Calculated properties

Calculations on a polycrystalline MnP-type NiSi interconnect line with a 1 nm nonconducting liner (trench twice as deep as wide, 295 K, diffuse walls, grains as long as the conductor is wide) with r2SCAN + a Boltzmann-Landauer line model (remark: not checked against measurements; some of the line model's inputs missed their lab checks; the comparison may favor copper; the grain boundaries' resistance may not be converged; the grain boundaries' resistance may depend on the cell) yield a ratio of its resistance to that of a Cu line with a 1 nm liner (10 nm wide trench) of 4.89, a ratio of its resistance to that of a Cu line with a 1 nm liner (20 nm wide trench) of 4.92 and a ratio of its resistance to that of a Cu line with a 1 nm liner (50 nm wide trench) of 5.12.